Computed values

| Crystal | Symmetry | Case | Functional | Result |
|---|---|---|---|---|
| Cl1 Mg2 P1 | P-6m2, no. 187 | - | GGA-PBE | CBM effective mass 0.30 m0 |
| Al1 O6 Pb2 Ta1 | P4/mmm, no. 123 | ε_biax = +1% in the (001) plane, all other strains zero | HSE06@PBE | calculated Eg 3.01 eV |